Calculated properties

copper germanium selenide [P31m] was studied in r²SCAN, where its DOS-weighted average of E − EF over occupied Se 4p states equals -4.18 eV.
Within r2SCAN+rVV10, PdAu2Sb6 [P-31m] is found to have a Drude plasma frequency of 4.62 eV, a Fermi velocity vF (rms) of 7.57 ×10⁵ m/s, a product of electrical resistivity ρ and carrier mean free path λ of 18.6 ×10⁻¹⁶ Ω m², a smallest intraband plasma frequency of 4.41 eV, a max. plasma freq. of 4.72 eV and a ρλ along the most favorable axis of 17.7 ×10⁻¹⁶ Ω m².
Within r²SCAN, Y2Cr4Ga3N3 [C2/c] is found to have an average volume per atom of 13.7 A^3/atom.
Sc11Cu4In9 [Cmmm] was studied in r²SCAN, where its E_form equals -0.49 eV atom⁻¹.
iron(III) fluoride [P6/mmm] was studied in r2SCAN+U, where its Curie-Weiss temperature θCW equals -617 K. Measurements on it find a Curie-Weiss temperature of -600 K (hexagonal tungsten bronze, approximate).
Rb4LaCe3Se8 [R-3m] was studied in r2SCAN+rVV10, where its average volume per atom equals 33.1 A^3/atom.
Within r²SCAN, CaPd6Au6 [Immm] is found to have an unscreened plasma energy of the conduction electrons of 4.76 eV, a smallest principal value of unscreened ħω_p of 4.70 eV, a Q_LSP (−ε′/ε″) at 633 nm of 0.36, a fraction of incident sunlight absorbed by an opaque specimen of 36 %, a T_vis of a 10 nm film of 31 % and a spectral extent of optical hyperbolicity of 0.00 eV.
Within r²SCAN, Zr2InN MAX phase is found to have an average Bader charge of Zr of 1.48 e, an average Bader charge of In of -0.97 e and an average Bader charge of N of -1.98 e.